Calculated properties

At the ωB97M-V/SMD//B3LYP-D4 level, the first intermediate in the aqueous cleavage of the Ti-N bond of Ti(OH)3-NHTi(OH)3 (a cluster model of the oxidised surface of a nitride of Ti) by H2O2 (keeping its O-O bond) (3 further explicit waters, etchant at 1 mol/L, a path on which the metal first binds the new group; at this point: with the bond whole and a new group other than water on the metal) shows a Wiberg bond index of the Ti–N bond to the leaving group of 0.61.